Computed values

Within RPBE//rev-vdW-DF2, the oxygen adatom on the (111) face of rhodium with a pre-existing adlayer of 1.9 2,4-pentanedionate ligands per nm² (1.57 nm² cell, acac: acetylacetonate) (remark: the same calculation in rev-vdW-DF2 missed its lab check on clean surfaces) is found to have a formation energy referenced to gas-phase H2O and H2 of 0.74 eV.

the 180° DW on (21-30) in wurtzite-type ZnSe (an IDB* with a kink every 2½ cells, whose step moves those kinks, at +3% biaxial strain across the polar axis) was studied in DFT-PBEsol (remark: not checked against measurements), where its domain wall formation energy (DWE) equals 116.7 mJ/m², its DW migration barrier (whole wall, one step) equals 71.7 mJ/m² and its difference in polarization between the domains on either side of the wall equals 110.0 μC cm⁻².

Within ωB97M-V//r2SCAN+rVV10, the reaction [C4H9O3P]H* + MoO2Cl2 → [C4H9O3P]MoO2Cl* + HCl at a full inhibitor layer of butylphosphonic acid (bound by BuPO3H2 + OH* → PC4H10O3* + H2O; 4.7 per nm²) on a-Ta2O5 (4.7 OH/nm²) (1.27 nm² cell) (remark: not checked against measurements; one patch of a glass that a learned potential made; the slab has a lower form) is found to have a transition-state energy referenced to the reactants at infinite separation of 0.24 eV, an activation barrier relative to the adsorbed state of 0.78 eV, an energy of the adsorbed products relative to the separated reactants of 0.18 eV and a reaction energy between isolated reactants and isolated products of -0.08 eV.

Within ωB97M-V//ωB97X-D3(BJ), the gas-phase dissociation Ge(OH)(acac)⁻ → Ge(OH)⁻ + acac (acac: acetylacetonato) (remark: not checked against measurements) is found to have a dissociation energy at 0 K of 4.12 eV.

gaseous NbO(NH2) (name: amidooxoniobium) was studied in r2SCAN-D4//ωB97X-D3(BJ) (remark: not checked against measurements), where its IP_vert equals 7.09 eV, its IP_ad equals 6.85 eV and its vertical electron affinity EA_v equals 0.75 eV.

Within r2SCAN+rVV10//rev-vdW-DF2, SiH3SiH2 adsorbed on Mo(110) precovered with 2.7 N(CH3)2 per nm² (1.12 nm² cell) (remark: the same calculation in rev-vdW-DF2 missed its lab check on clean surfaces; the layer rearranges into a higher form than its reference, and a lower one may exist; an adsorbate has partly split; an adsorbed state may be short-lived) is found to have a formation energy referenced to gas-phase SiH4 and H2 of -3.40 eV and a shift in adsorption energy vs. the clean surface (positive if weaker) of -0.93 eV.

Within a collision-limit estimate on r2SCAN-D4//PBE0-D3(BJ), the gas-phase reaction [NbI5]2 → 2 NbI5 (remark: not checked against measurements; at the collision or kT/h limit) is found to have a log10 of an upper bound on the high-pressure rate constant in s⁻¹ at 200 °C of 13.0 and a log10 of an upper bound on the high-pressure rate constant in s⁻¹ at 300 °C of 13.1.

the gas-phase reaction Y(NEt2)3 + H2O → Y(NEt2)2(OH) + HNEt2 was studied in r2SCAN-D4//PBE0-D3(BJ) (remark: not checked against measurements), where its ΔH_rxn at 298 K equals -65.4 kJ/mol.

Within HISS, a substitutional fluorine impurity (F_O) in an amorphous oxide of In and Zn in the atomic ratio 1:3 (at an O site originally bonded to Zn at 1.98 Å, Zn at 2.03 Å, Zn at 2.04 Å, In at 2.06 Å) (remark: a learned potential made the glass; not checked against measurements; one site in one model) is found to have a ΔE_rxn of O vacancy filling (½F2 reference, charge 0 → +1, EF = EC, negative when favored) of -4.78 eV and a ΔE_rxn of O vacancy filling (½F2 reference, charge +2 → +1, EF = EC, negative when favored) of -4.71 eV.

Within CCSD(T)//PBE0-D3(BJ), the gas-phase reaction SnCl3(NHEt) → SnCl3 + NHEt (remark: not checked against measurements) is found to have a bond strength as the dissociation enthalpy at T = 298 K of 281.4 kJ/mol.

Within PBEsol ΔSCF on r2SCAN+rVV10 geometries, an N atom (in C2H6N; bonded to 2 C, and to Ti of the surface) of the adsorbed product of the step SiMe3(NMe2) → SiMe3* + NMe2* on clean (101) face of TiO2 in the anatase structure (coverage 0.86 per nm²) (remark: not checked against measurements; the product may have lower forms) is found to have an EB(N 1s) − EB(N 1s of N bonded to 2 C and one Si in SiMe3(NMe2) gas) of -0.66 eV.

The reaction [C4H10O2Si]H* + MoCl5 → [C4H10O2Si]MoCl4* + HCl at a full inhibitor layer of butyltrihydroxysilane (bound by Si(nBu)(OH)3 + H* → SiC4H11O2* + H2O; 2.8 per nm²) on amorphous SiO2 with 4.1 OH per nm² (1.45 nm² cell) was studied in r2SCAN+rVV10 (remark: an unconfirmed saddle; one patch of a glass that a learned potential made; the slab has a lower form), where its reacting H-Cl distance at the transition state equals 1.49 angstrom, its reacting Mo-O distance at the transition state equals 1.98 angstrom, its reacting O-H distance at the transition state equals 1.29 angstrom and its reacting Mo-Cl distance at the transition state equals 2.67 angstrom.

Within DFT-HSE06, the In_Hf defect in ordered Hf0.5Zr0.5O2 in Cmmm, #65 (remark: a lower state may be missing; a charge may not be stable; not checked against measurements) is found to have an emission bandwidth at 300 K for electron capture by a center of charge 0 of 0.75 eV.

The etch step (*Ge)(*Si)(*SiH)SiF + HF(g) + H2O(g) → (*Ge)(*SiH)SiF2 + *SiH + H2O(g) (HF breaking the Si-Si back bond, with H2O as the proton's relay; Ge in place of one of the site's Si neighbours) on Si(100)-(2×1) slab fully H-capped at the dimers, one H per dimer atom (1.18 nm² cell) was studied in rev-vdW-DF2//r2SCAN+rVV10 (remark: not checked against measurements), where its co-adsorption energy of both molecules before reaction (negative if bound) equals -0.80 eV, its ΔE (separated reactants → separated products) equals -0.78 eV, its E(adsorbed products) − E(separated reactants) equals -1.07 eV and its energy change on desorption of the gaseous product equals 0.29 eV.

Within DD-PBE0 on HSE06 geometries, a vacancy of N next to interstitial H in wurtzite AlN in P63mc (charge +1, spin 1/2, about C1 symmetry, nucleus: Al with 4 N at 1.88 to 1.90 Å, 3.02 Å from the atom with the most spin) (remark: this charge is never the stable one; the isotropic part lacks core polarization) is found to have an a_iso(²⁷Al) of 15.6 MHz and a b(²⁷Al) = (A∥ − A_iso)/2 of 1.07 MHz.

Within rev-vdW-DF2, dissociation of adsorbed cyclo[CH(SiH2)CHCHCHCH] into adsorbed Cp and adsorbed SiH2 on Ru/Si-terminated CsCl-type RuSi(110) is found to have a d(Si–C) at the transition state for the bond being cleaved of 2.88 angstrom, a TS imaginary mode frequency with a frozen slab (absolute value) of 52 cm⁻¹, a net charge on the adsorbate at the saddle point (Bader partitioning) of 0.05 e and an E_ZPE(TS) − E_ZPE(IS) of -0.06 eV.